formula & space group & case & theory & remark & result \\
\hline
(104)-oriented FeCo₄Al₃ surface & P4/mmm, No. 123 & - & r2SCAN & - & work function 4.9 eV \\
face-centered cubic rhenium & - & - & r2SCAN & - & magnetic moment 0.0 μB/atom \\
Ag₂Au₅ & C2/c, No. 15 & - & r2SCAN & - & magnetic moment 0.0 μB/atom \\
ordered Cd₀.₂₅Zn₀.₇₅Se & P-43m, No. 215 & neutral cadmium vacancy (V_Cd) & r²SCAN+rVV10 & - & change of the net moment by a vacancy 0.00 μB \\
Ti₂AlSi₃ & Amm2, No. 38 & - & r2SCAN & - & elongation of the equilibrium shape 1.13; flatness of the equilibrium shape 1.06; share of the equilibrium shape on its main form of face 39 %; mean surface energy of the equilibrium shape 1.78 J/m²; formation energy of a 5 nm particle -0.347 eV per atom; sphericity of the equilibrium shape 0.94 \\
neodymium arsenate (NdAsO₄) & I4₁/a, No. 88 & - & HSE06 & 4f levels left out & computed least direct gap 6.23 eV; computed band gap with spin-orbit coupling 6.22 eV \\
Zr5TcZn4 & P4/mmm & - & r2SCAN & - & formation energy -0.4 eV/atom \\
Rb₂B₂Se₇ & C2/c, No. 15 & - & r2SCAN & - & bulk modulus 15 GPa \\
Bi₈Ir₇O₂₉(BO₃) & P1, No. 1 & - & r²SCANh & - & computed band gap 0.0 eV \\
Al15Sn8WO32 & P1 & - & r2SCAN & - & bulk modulus 55 GPa \\
(105)-oriented ThGa₂ surface & I4₁/amd, No. 141 & - & r2SCAN & - & work function 4.0 eV \\
ReGa3 & P42/mnm & - & HSE06 & - & computed band gap 0.0 eV \\
MnGa2Se4 & I-4 & gap: G0W0, wavelength: 589, thickness: 500 & r2SCAN & - & computed Kane energy of the transition across the least direct gap 1.81 eV \\
Na₂AgIn₃ & Pmm2, No. 25 & - & r²SCAN+rVV10 & - & bulk modulus 38 GPa \\
NdGaTe₂ & Pmc2₁, No. 26 & - & r²SCAN+rVV10 & - & formation energy -1.1 eV/atom \\
ZnBeSi2N4 & I-4 & - & HSE06+D3 & - & magnetic moment 0.0 μB/atom \\